{"formula": "4H-SiC", "case": "interstitial F neighboring the Si vacancy, 4H polytype, charge 0, spin 3/2, on the hexagonal site of Si, about Cs symmetry, nucleus: C with 4 Si at 1.88 to 1.89 Å, 2.87 Å from the atom with the most spin, mean of 2 alike", "xc": "HSE06", "remark": "a state with opposed spins is lower; not HSE06's ground state", "principal ¹³C hyperfine value (smallest in size) [MHz]": 4.08, "principal ¹³C hyperfine value (middle in size) [MHz]": 4.15, "principal ¹³C hyperfine value (largest in size) [MHz]": 8.16, "core-polarization part of the isotropic ¹³C hyperfine coupling [MHz]": -1.24}